Calculated properties

LiBi$_3$O$_4$At$_2$ (C2), N incorporated on the O sublattice, 1 in every 12 substituted | r2SCAN meta-GGA | substitution energy 4.2 eV
Ti$_2$VAu (P4/mmm), Cd incorporated on the Au sublattice, 1 in every 8 substituted | r²SCAN+rVV10 | substitution energy 1.1 eV
Ta3WO6 (R3), Zr substituting for Ta (site 3 of 3), 1 in 12 | DFT (PBEsol) | substitution energy -1.8 eV
Pb$_7$S$_3$Se$_3$Te (Cm), Na incorporated on the Pb sublattice (site 2 of 7), 1 in every 21 substituted | DFT-LDA (remark: doubtful: it includes the strain energy of another functional's geometry) | substitution energy -0.8 eV
YGa$_2$Sb (P4/mmm), Bi incorporated on the Sb sublattice, 1 in every 8 substituted | r2SCAN meta-GGA | substitution energy 0.4 eV
Pd13B2 (P-1), Ga substituting for B, 1 in 4 | r²SCAN+SOC (remark: doubtful: it includes the strain energy of another functional's geometry) | substitution energy 1.0 eV
In$_4$GaAl$_2$P$_7$ (Imm2), Se incorporated on the P sublattice (site 3 of 7), 1 in every 14 substituted | r²SCAN+D4 | substitution energy 0.6 eV
fischesserite Ag$_3$AuSe$_2$, Pb incorporated on the Au sublattice, 1 in every 4 substituted | TPSS (remark: doubtful: it includes the strain energy of another functional's geometry) | substitution energy 0.9 eV